Calculations on GaN(10-10) terminated with one F per top Ga and one H per top N, after adsorption of 6.1 HF per nm² (A = 0.99 nm² per surface cell) with r²SCAN+rVV10 (remark: a rebuilt layer, which a real surface needn't reach) yield a highest occupied level of the slab's upper half (relative to vacuum) of -8.78 eV and a lowest unoccupied level of the slab's upper half (relative to vacuum) of -5.77 eV.